DFT results

Within r2SCAN+U shifted to the HSE06 gap, Mn2SnV3(PO4)6 in P1 is found to have a refractive index extrapolated to infinite wavelength of 1.81, a high-frequency dielectric constant of 3.29, a n(589 nm) of 1.66, a Δn (long-wavelength limit) of 0.041, a birefringence at 589 nm of 0.323 and a threshold energy for direct absorption of 1 per micrometer of 1.69 eV.
The 121Sb Mössbauer parameters of orthorhombic Y3SbO7 in Cmcm was studied in DFT (r2SCAN), where its isomer shift (IS) at the Sb site relative to InSb equals 8.19 mm/s, its Sb quadrupole interaction eQV_zz equals -5.86 mm/s, its Vzz(Sb) equals 13.4 ×10²¹ V/m² and its Sb quadrupolar asymmetry parameter ηQ equals 0.32.
Within DFT (r2SCAN), monoclinic Ca8RhBi2 in C2/m is found to have a 3d-projected local density of states at the Fermi level per eV per calcium atom of 0.34, a 4d-projected local density of states at the Fermi level per eV per rhodium atom of 0.15, a 6s-projected local density of states at the Fermi level per eV per bismuth atom of 0.008 and a 6p-projected local density of states at the Fermi level per eV per bismuth atom of 0.12.
rhombohedral Bi6MnTe10 in R-3m was studied in r2SCAN+rVV10, where its formation energy equals -0.3 eV per atom.
ScNi12Sn3 in P4/mmm was studied in DFT (r2SCAN), where its Drude plasma energy ħΩ_p equals 2.20 eV, its root mean square (RMS) electron velocity on the Fermi surface equals 2.04 ×10⁵ m/s, its ρ0 × λ equals 25.1 ×10⁻¹⁶ Ω m², its ωp,min equals 1.69 eV, its maximum Drude plasma frequency equals 2.41 eV and its ρλ along the most favorable axis equals 20.7 ×10⁻¹⁶ Ω m².
triclinic Li4FeN2 (lithium nitridoferrate(II)) in P-1 was studied in DFT (r2SCAN), where its hole mass 21° off the bc-plane normal equals 3.7 m_0, its hole effective mass at 7° from [111] equals 4.9 m_0 and its hole effective mass at 13° from [01−1] equals 7.2 m_0.
Within DFT (r2SCAN), La2Ni4PdSb3 in P-4m2 is found to have an average partial charge on lanthanum by Bader partitioning of 1.56 e, an average partial charge on nickel by Bader partitioning of -0.34 e, an average partial charge on palladium by Bader partitioning of -0.59 e and an average partial charge on antimony by Bader partitioning of -0.40 e.
trigonal YCrWO6 in P-31c was studied in r2SCAN+U, where its magnetic transition temperature from mean-field theory (MFT) equals 9.7 K and its θCW equals 9.7 K.
tetragonal ScRu4B4 in I41/acd was studied in DFT (r2SCAN), where its n(Sc 3d) per atom summed over filled states equals 1.7, its EF-referenced center of mass of the occupied Sc 3d partial DOS equals -2.19 eV, its n(Ru 4d) per atom summed over filled states equals 7.2, its EF-referenced center of mass of the occupied Ru 4d partial DOS equals -2.95 eV, its n(B 2p) per atom summed over filled states equals 2.4 and its EF-referenced center of mass of the occupied B 2p partial DOS equals -4.42 eV.
monoclinic TlAc2PuO8 in P2/m was studied in hybrid DFT (HSE06), where its calculated bandgap equals 2.9 eV.
Within DFT (r2SCAN), tetragonal MgRh2As in P4/mmm is found to have a Drude plasma energy ħΩ_p of 5.85 eV, a root mean square (RMS) electron velocity on the Fermi surface of 7.45 ×10⁵ m/s, a ρ0 × λ of 11.7 ×10⁻¹⁶ Ω m², an ωp,min of 5.00 eV, a maximum Drude plasma frequency of 7.24 eV and a ρλ along the most favorable axis of 7.56 ×10⁻¹⁶ Ω m².
Within hybrid DFT (HSE06), orthorhombic Cs2CoS2 in Ibam is found to have a calculated Eg^dir of 3.50 eV.
Within r2SCAN+U, monoclinic YbCo4O8 in C2/m is found to have a mh at 14° to [100] of 1.6 m_0, a hole mass along the b-axis of 3.2 m_0 and an effective hole mass along a direction tilted 14° from the normal to the a–b plane of 12 m_0.
Within DFT (r2SCAN), tetragonal LiLuF4 (LuLF) in I41/a is found to have a me* in the ab plane of 0.56 m_0 and an electron effective mass along the c axis of 0.59 m_0.
tetragonal YRu2Sb2 in I4/mmm was studied in DFT (r2SCAN), where its Re εr at 633 nm wavelength equals 4.9 and its imaginary dielectric function ε2(633 nm) equals 17.
DyAsS in Pnma was studied in DFT (r2SCAN), where its Vzz(As) equals -30.3 ×10²¹ V/m², its As quadrupolar asymmetry parameter ηQ equals 0.19, its As quadrupolar coupling constant CQ (absolute value) equals 228 MHz, its highest As NQR frequency equals 115 MHz, its Vzz(S) equals -2.61 ×10²¹ V/m² and its S quadrupolar asymmetry parameter ηQ equals 0.14.
Within r2SCAN shifted to the HSE06 gap, rhombohedral TlScS2 in R-3m is found to have a real part of the refractive index at 589 nm with the electric field perpendicular to c of 2.87 and an index of refraction along c at a wavelength of 589 nm of 3.01.
triclinic C15H10ClFO in P-1 was studied in r2SCAN+rVV10, where its effective mass of electrons at an angle of 10° to [1−10] equals 3.9 m_0 and its effective mass of electrons at an angle of 24° to [110] equals 8.6 m_0.
Within DFT (r2SCAN), tetragonal La2Ni3RuSi4 in P-4m2 is found to have a L* value of 76, a redness (a*) of -2, a yellowness (b*) of 3 and a metric chroma C*ab of 4.
orthorhombic La2AuGaSe5 in Cmc21 was studied in r2SCAN+rVV10, where its elastic stiffness constant C11 equals 127 GPa, its elastic stiffness constant C12 equals 48.1 GPa, its elastic stiffness constant C13 equals 47.0 GPa, its elastic stiffness constant C22 equals 60.9 GPa, its elastic stiffness constant C23 equals 35.9 GPa and its elastic stiffness constant C33 equals 90.6 GPa.
monoclinic Pt4SnGe in C2/c was studied in DFT (r2SCAN), where its D(EF) with spin-orbit interaction equals 0.19 per eV per atom.
monoclinic Zr4CSe5 in C2/m was studied in DFT (r2SCAN), where its elastic stiffness constant C11 equals 143 GPa, its elastic stiffness constant C12 equals 24.1 GPa, its elastic stiffness constant C13 equals 23.9 GPa, its elastic stiffness constant C22 equals 174 GPa, its elastic stiffness constant C23 equals 42.2 GPa and its elastic stiffness constant C33 equals 129 GPa.
C12H16N2O12 in P-1 was studied in r2SCAN+rVV10, where its average partial charge on carbon by Bader partitioning equals 0.93 e, its average partial charge on hydrogen by Bader partitioning equals 0.38 e, its average partial charge on oxygen by Bader partitioning equals -1.23 e and its average partial charge on nitrogen by Bader partitioning equals -1.31 e.
spinel cadmium aluminum sulfide in Fd-3m was studied in DFT (r2SCAN), where its B0 equals 88 GPa. Experimentally, CdAl2S4 (tetragonal, I-4) has a bulk modulus of 44.6 GPa.
cubic Sc4GeAs3 in Pm-3m was studied in DFT (r2SCAN), where its optical absorption per unit volume of a small spherical particle in water between 400 and 700 nm equals 14 μm²/μm³ and its optical absorption per unit volume of a small spherical particle in water between 700 and 1350 nm equals 9.2 μm²/μm³.
Within DFT (r2SCAN), monoclinic YScO2Te in P21/m is found to have an electron effective mass for density of states calculations of 1.2 m_0, an effective density of states for electrons at room temperature of 3.4e+19 per cm³, an energy separation between the two lowest conduction bands of 0.00 eV, a mh* of 0.54 m_0, a hole DOS mass mdh of 1.4 m_0 and an effective density of states in the valence band at room temperature of 4.2e+19 per cm³.
Within r2SCAN + SOC, triclinic Lu4(Te4O10)(SO4)4 in P-1 is found to have a valence-band spin splitting Δv of 0.00 meV, a k-linear spin-splitting coefficient of the valence band of 0.00 eV Å, an energy separation of the spin-split conduction bands of 0.00 meV and a k-linear conduction-band spin-splitting coefficient of 0.00 eV Å.
trigonal Pb3Ga3SbSi2O14 in P321 was studied in DFT (r2SCAN), where its bulk modulus equals 112 GPa.
orthorhombic PdAu4In2 in Cmmm was studied in DFT (r2SCAN), where its elastic stiffness constant C11 equals 146 GPa, its elastic stiffness constant C12 equals 104 GPa, its elastic stiffness constant C13 equals 111 GPa, its elastic stiffness constant C22 equals 151 GPa, its elastic stiffness constant C23 equals 96.9 GPa and its elastic stiffness constant C33 equals 140 GPa.
Sc6Ni5Ge in Cmmm was studied in DFT (r2SCAN), where its formation energy equals -0.5 eV per atom.
Within DFT (r2SCAN), rhombohedral Th3Pd4 in R-3 is found to have a width of the hyperbolic region of 0.00 eV and a mean imaginary dielectric constant ε₂ due to interband transitions at wavelengths of 800 to 2500 nm of 49.
Cs3MnH5 in I4/mcm was studied in r2SCAN shifted to the HSE06 gap, where its threshold energy for direct absorption of 1 per micrometer equals 3.85 eV, its calculated offset of the absorption onset above the band gap equals 0.42 eV, its threshold energy for direct absorption of 10 per micrometer equals 4.01 eV, its direct optical absorption coefficient α at λ = 589 nm equals 0.00 per μm and its ideal solar conversion efficiency of a 0.5 micron thick PV cell without phonon-assisted absorption equals 0.6 %.